First-principles data

Within r2SCAN, Al2WMo [C2/m] is found to have a density of states within about 0.2 eV of the Fermi level of 0.477 states/eV per atom and a mean Fermi velocity of 6.828 10⁵ m/s.
Cs<sub>2</sub>CdPbBr<sub>6</sub> [P4/mmm] was studied in HSE06@PBE, where its theoretical smallest direct gap equals 2.672 eV.
TiNbCN [R3m] was studied in PBE+D2, where its density of states within about 0.2 eV of the Fermi level equals 0.354 states/eV per atom and its mean Fermi velocity equals 6.158 10⁵ m/s.
Ag<sub>2</sub>Cu<sub>2</sub>Al [Immm] (biaxially strained by +2.4% in the (100) plane, cell otherwise fixed) was studied in r2SCAN (remark: doubtful), where its energy relative to the unstrained cell equals 12.57 meV/atom.
Within SCAN, Cu<sub>2</sub>ZrP<sub>2</sub> [P-3m1] (biaxially strained by +1.6% in the (0001) plane) is found to have a theoretical band gap of 0.0 eV.
Within PET-MAD-S 1.6+D3(BJ) (machine-learned potential), GeSSe [P3m1] is found to have an energy of formation of -0.3 eV/atom.
Cu (copper) was studied in PBE, where its density of states within about 0.2 eV of the Fermi level equals 0.298 states/eV per atom and its mean Fermi velocity equals 10.94 10⁵ m/s.
InGaPAs [Pmm2] (biaxially strained by -1% in the (100) plane) was studied in PBE (remark: without LO-TO splitting), where its top optical phonon equals 311 cm-1.
Within PBE, CoRh2CuAl8 [Cmmm] (-1% biaxial strain in the (100) plane) is found to have a longest distance from Al to its first shell of neighbours of 2.999 Å and a strain normal to the (100) plane of 0.512 %.
Within optB88-vdW, HfNb<sub>2</sub>N<sub>3</sub> [P-3m1] (same cell size and shape as HfZr<sub>2</sub>N<sub>3</sub>) is found to have a density of states within about 0.2 eV of the Fermi level of 0.485 states/eV per atom.
Within Tersoff (force field), SiGe [P6<sub>3</sub>/mmc] (-1.2% axial strain in the [11-20] direction) is found to have an energy relative to the unstrained cell of 1.405 meV/atom and a uniaxial stress, positive in tension of -1.744 GPa.
Within PBEsol, HfZr<sub>2</sub>GeO<sub>8</sub> [P-42m] (under an applied pressure of 7.5 GPa) is found to have a lattice constant a of 4.988 Å, a lattice constant c of 4.981 Å, a density of 7.525 g/cm³, a mean distance to the nearest neighbour of 1.939 Å and a mean distance from the Ge site to its 4 nearest neighbours of 1.782 Å.
Within PBE, Li<sub>6</sub>NBr<sub>3</sub> [I4/m] (-4.5% axial strain in the [100] direction) is found to have a mean electron mass of 0.35 m_e.
TaMoS<sub>4</sub> [P-6m2] (under an applied pressure of 0.5 GPa) was studied in PBE+D3(BJ), where its density of states at the Fermi level equals 0.412 states/eV per atom.
HfZr2TiO8 [P-42m] was studied in SCAN (remark: doubtful), where its hole mass (harmonic mean over directions) equals 2.442 m_e.
InGaS<sub>3</sub> [R32] (biaxially strained by +1.6% in the (0001) plane, cell otherwise fixed) was studied in SevenNet-l3i5 (machine-learned potential), where its energy relative to the unstrained cell equals 6.281 meV/atom and its mean in-plane stress, positive in tension equals 2.885 GPa.